## TaNbW2Se8 in Pmm2, neutral Se vacancy (site 1 of 4), 24-atom cell
GFN1-xTB (tight binding) results
DOS near EF (about ±0.4 eV): 0.395 states/eV per atom

## VTiO4 in Cmmm
PBEsol results
DOS near EF (about ±0.4 eV): 0.431 states/eV per atom
spin polarization near the Fermi level: 86.38 %
maximum spin magnetic moment on a single atom: 0.734 μ_B

## VW2TiO8 in Cm
PBEsol results
DOS near EF (about ±0.4 eV): 0.340 states/eV per atom
spin polarization near the Fermi level: 14.60 %
maximum spin magnetic moment on a single atom: 0.671 μ_B

## Si5C3Ge2 in Cm
PBEsol results
remark: doubtful: it relaxed to a cell whose proportions differ from the given one's by over 8%
DOS near EF (about ±0.4 eV): 0.176 states/eV per atom